First-principles data

| Formula | Symmetry | Method | Result |
|---|---|---|---|
| Sr3Pd3Ga8 | C2/m | r²SCAN | density of states at the Fermi level 0.31 per eV per atom |
| Cr₂Ca₃Ba₃N₈ | P2₁2₁2₁ | r²SCAN | average volume of barium atoms by Bader partitioning 24.7 Å³; average volume of calcium atoms by Bader partitioning 13.0 Å³; average volume of chromium atoms by Bader partitioning 7.6 Å³; average volume of nitrogen atoms by Bader partitioning 17.6 Å³ |
| Ta4WRh | P4/mmm | r²SCAN | width of the photon-energy range with hyperbolic dispersion 0.00 eV; average interband contribution to Im(ε) in the 800–2500 nm range 49 |
| NbNiP | Pnma | r²SCAN | volume-normalized absorption cross section of a small nanosphere in water (400–700 nm) 11 μm²/μm³; volume-normalized absorption cross section of a small nanosphere in water (700–1350 nm) 5.0 μm²/μm³ |
| Nd2Re3B6 | C2/c | r²SCAN | elastic constant C11 440 GPa; elastic constant C12 147 GPa; elastic constant C13 122 GPa; elastic constant C22 392 GPa; elastic constant C23 139 GPa; elastic constant C33 387 GPa |
| USc₂K₂S₆ | C2/m | HSE | computed VBM–CBM gap 2.62 eV |
| Sn₂RuNiTa₂ | I4̄2d | r²SCAN | energy offset between the first and second valence bands 0.35 eV |
| MnNa₆Cl₈ | Fm3̄m | r²SCAN+U shifted to the HSE06 gap | refractive index extrapolated to infinite wavelength 1.61; electronic contribution to the dielectric constant 2.59; index of refraction at 589 nm 1.63; Abbe coefficient 46; absorption threshold for vertical transitions at α = 1 μm⁻¹ 6.11 eV; computed absorption threshold measured from the band-gap energy 0.66 eV |